Simulation summary

According to rev-vdW-DF2, the band of the twist of CH2 bonded to two C (mixed with the twist of CH2 bonded to C and Si; one mode per cell) at the reacting site after the step Si-H* + Si(nPr)Cl3 → Si-Si(nPr)Cl2* + HCl on H-passivated Si(100)-2×1 surface made up of H–Si–Si–H dimers (1.2 nm² supercell) (remark: the product may have lower forms) has a wave number (harmonic) of 1278 cm^-1.

At the r2SCAN+rVV10 level, the band of the symmetric C-H stretch of CH3 bonded to Si (2 modes per cell) at the reacting site after the step N-H* + SiMe2(NMe2)2 → N-SiMe2(NMe2)* + HNMe2 on β-Si3N4(0001) with 6.0 NH2 and 6.0 NH per nm² (1.5 nm² cell) (remark: such values missed their lab check in r2SCAN+rVV10; the product may have lower forms) shows an intensity-weighted centroid of the harmonic frequencies of 2999 cm^-1, a Morse estimate of the anharmonic vibrational wave number of 2871 cm^-1 and a harmonic vibrational frequency upon H-to-D isotopic substitution of 2155 cm^-1.

At the r²SCAN level, the carbon self-interstitial in 4H-silicon carbide (4H polytype, charge 0, Cs symmetry, local vibrational mode: the highest of 4, mainly a stretch of C-C) (remark: the ground state's spin is unsure) shows a wave number within the harmonic approximation of 1471 cm^-1, a harmonic LVM frequency (defect carbon as ¹³C instead of ¹²C) of 1444 cm^-1 and a wavenumber ν̃ in the harmonic approximation (C-13 replacing one C-12 atom 1.36 Å away from the defect's C) of 1441 cm^-1.

According to rev-vdW-DF2, the band of the Si-O stretch of OH bonded to Si (mixed with the motion of the slab's own bonds; 2 modes per cell) at the reacting site after the step O-MoCl4* + H2O → O-MoCl3(OH)* + HCl (earlier: MoCl5 binds at O-H and loses Cl as HCl) on α-cristobalite SiO2(101) with 4.9 single silanols per nm² (1.6 nm² cell) (remark: such values missed their lab check in r2SCAN+rVV10; the product may have lower forms) has an intensity-weighted centroid of the harmonic frequencies of 887 cm^-1.

At the GGA-PBEsol level, the band of the antisymmetric Hf-Cl stretch of Cl bonded to Hf (one mode per cell) at the reacting site after the step O-H* + HfCl4 → O-HfCl3* + HCl on germanium (100)-(2×1) surface with one OH group and one hydrogen atom per dimer and the groups lined up on one side of the row (1.3 nm² supercell) (remark: the product may have lower forms) shows a wave number (harmonic) of 326 cm^-1.

According to ωB97X-D3(BJ), gaseous TiH3⁻ (triplet, anion of: titanium trihydride) has a harmonic frequency 1 of 6 (lowest to highest) of 353 cm^-1, a harmonic frequency 2 of 6 (lowest to highest) of 486 cm^-1, a harmonic frequency 3 of 6 (lowest to highest) of 514 cm^-1, a harmonic frequency 4 of 6 (lowest to highest) of 1231 cm^-1, a harmonic frequency 5 of 6 (lowest to highest) of 1249 cm^-1 and a harmonic frequency 6 of 6 (lowest to highest) of 1334 cm^-1.

At the r2SCAN+rVV10 level, the band of the bend of NH bonded to three Ga (2 modes per cell) at the reacting site after the step H2O(g) → OH* + H* (at two bonded surface atoms (bare Ga and bare N)) on clean GaN(10-10) (1.3 nm² cell) (remark: the product may have lower forms) shows an intensity-weighted centroid of the harmonic frequencies of 940 cm^-1 and a harmonic vibrational frequency upon H-to-D isotopic substitution of 735 cm^-1.

At the HSE06 at r2SCAN's lattice level, a hydrogen–oxygen defect pair (Hᵢ–Oᵢ) in monoclinic hafnia [#14] (charge -1, C1 symmetry, local vibrational mode: the 2nd highest of 3, a bend or wag of H across its bond to O) shows a wave number within the harmonic approximation of 1044 cm^-1.

According to rev-vdW-DF2, the band of the antisymmetric C-H stretch of CH3 bonded to O (5 modes per cell) at the reacting site after the step O-H* + Hf(OMe)4 → O-Hf(OMe)3* + MeOH on hydroxyl-terminated α-Al₂O₃(0001) (15.3 μ-OH/nm²) (1.4 nm² supercell) (remark: such values missed their lab check in r2SCAN+rVV10; the product may have lower forms) has an intensity-weighted centroid of the harmonic frequencies of 2932 cm^-1.

At the PBEsol at r2SCAN's lattice level, a lithium–hydrogen defect pair (Li_Ga–Hᵢ) in monoclinic gallium(III) oxide (charge -1, at a 4-fold site of Ga, Cs symmetry, local vibrational mode: the 2nd highest of 2, a bend or wag of H across its bond to O) (remark: may lie within the host's longitudinal optical band) shows a wave number within the harmonic approximation of 810 cm^-1.

At the r²SCAN level, a carbon–carbon defect pair (C_O–C_O) in monoclinic zirconium dioxide (charge +4, at a 3-fold site of O, C1 symmetry, local vibrational mode: the highest of 3, shared by the defect's C and C) (remark: its lab check passed, but had no case like this) shows a wave number within the harmonic approximation of 1549 cm^-1 and a harmonic LVM frequency ω of the doubly ¹³C-labeled defect (both ¹²C replaced) of 1489 cm^-1.